First-principles data

crystal	symmetry	method	formation enthalpy [eV atom⁻¹]
PdAuNiSn$_2$	No. 156	RPA@r²SCAN	-0.28